rhombohedral CoAgAl₄(112̄0) (R3̄m, No. 166), t_film = 4.1 Å by DFT (PBE) => surface energy 1.18 J/m^2
monoclinic Mo₂SSeTe₂ (Cm, No. 8), In replacing Mo (next to 2 S and 4 Te), with 25% indium by rVV10 => a-axis length 28.21 Å, lattice parameter b 3.482 Å, length of lattice vector c 6.061 Å, mean dopant–neighbour distance over the 6 closest atoms 2.822 Å, per-atom volume change ΔV/V_0 5.332 %
trigonal Ga₂AlSbAs₂(112̄0) (P3m1, No. 156), t_film = 4.1 Å by SevenNet-0 (machine-learned potential) => surface energy 0.36 J/m^2
SrSi2 (R-3m), (11-20) surface, 7.8 Å film by DFT (PBEsol) => density of states within about 0.2 eV of the Fermi energy 0.493 states/eV per atom
monoclinic Pb₃Sn₂Se₃S₂ (Cm, No. 8) by LAK (remark: doubtful: it includes the strain energy of another functional's geometry) => E_form -0.55 eV/atom
TiRuNiAl (P4mm), (110) surface, 6.4 Å film by DFT (PBEsol) => work function 4.66 eV
rhombohedral In₃Al₂As₂Sb₃(112̄0) (R3m, No. 160), t_film = 6.7 Å by DFT (PBE) => mean nearest-neighbour (NN) spacing 2.659 Å, geometric slab thickness excluding atomic radii 5.321 Å, min. internuclear distance 2.445 Å
alpha-cristobalite SiO₂(100), t_film = 12.6 Å by DFT (PBEsol) => mean nearest-neighbour (NN) spacing 1.589 Å, geometric slab thickness excluding atomic radii 11.20 Å, min. internuclear distance 1.529 Å
trigonal CaCd₂As₂(112̄0) (P3̄m1, No. 164), t_film = 4.5 Å by DFT (PBE) => ionization energy 4.70 eV
tetragonal ordered Hf₀.₅Zr₀.₅O₂ (I4₁/a, No. 88) by SevenNet-0 (machine-learned potential) => volume 11.5 Å3/atom
monoclinic W₄Ta₃Mo (Pm, No. 6) by r2SCAN meta-GGA => E_form 0.09 eV/atom
hexagonal Ti₂Ga(101̄0) (P6₃/mmc, No. 194), t_film = 11.6 Å by LDA (VWN) => density of states within about 0.2 eV of the Fermi energy 1.494 states/eV per atom